Simulation summary

SiC (P42/mnm, no. 136) by DFT-r2SCAN => lowest optical phonon at the zone centre (negative if imaginary) 156.3 cm⁻¹, mean lattice thermal conductivity at 300 K 419.6 W/(m K), lattice thermal conductivity across the c axis at 300 K 354.9 W/(m K), lattice thermal conductivity along the c axis at 300 K 548.9 W/(m K), mean lattice thermal conductivity at 300 K with a single isotope of each element 458.4 W/(m K) [observed: SiC (6H, P63mc): thermal conductivity = 273 W/(m K) (single crystal, along c, 300 K, semi-insulating); SiC (phase not stated): thermal conductivity = 4.9 W/(cm K) (300 K); SiC (α, P63mc): thermal conductivity = 490 W/(m K) (in the basal plane)]
CaYCuGa (F-43m, no. 216) by DFT-r2SCAN => lowest optical phonon at the zone centre (negative if imaginary) 72.71 cm⁻¹
Cs6B2AsP3 (P1, no. 1) by DFT-r2SCAN => lowest optical phonon at the zone centre (negative if imaginary) 34.87 cm⁻¹, mean electronic relative permittivity 4.236, long-wavelength refractive index (mean over directions) 2.058
NaTlSe2 (R3m, no. 160) by DFT-PBEsol => lowest optical phonon at the zone centre (negative if imaginary) 61.14 cm⁻¹
Nb7Pt (I4/mmm), on the lattice of V7Pt by MACE-MPA-0 (machine-learned potential) => lowest optical phonon at the zone centre (negative if imaginary) 158.2 cm⁻¹
Al3P2As (I-4m2, no. 119) by DFT-PBEsol => lowest optical phonon at the zone centre (negative if imaginary) 101.4 cm⁻¹, mean lattice thermal conductivity at 300 K 42.67 W/(m K), lattice thermal conductivity across the c axis at 300 K 48.21 W/(m K), mean lattice thermal conductivity at 300 K with a single isotope of each element 42.67 W/(m K), mean electronic relative permittivity 8.714, long-wavelength refractive index (mean over directions) 2.952
PbZn4S2Se3 (R3m, no. 160), in the HgZn4S2Se3 lattice by DFT-HSE06 => lowest optical phonon at the zone centre (negative if imaginary) -30.05 cm⁻¹
Pb3GeSe4 (P4/mmm, no. 123) by DFT-HSE06 => lowest optical phonon at the zone centre (negative if imaginary) -129.4 cm⁻¹
WIrTiAl (F-43m, no. 216) by optB88-vdW => lowest optical phonon at the zone centre (negative if imaginary) 89.09 cm⁻¹
CuGa3As2Se2 (P-4m2) by DFT-r2SCAN => lowest optical phonon at the zone centre (negative if imaginary) 56.35 cm⁻¹
Sc2Y (I4/mmm) by DFT-r2SCAN => lowest optical phonon at the zone centre (negative if imaginary) 121.5 cm⁻¹
PdNi2AgSn2 (Cmmm, no. 65) by DFT-PBEsol => lowest optical phonon at the zone centre (negative if imaginary) 30.59 cm⁻¹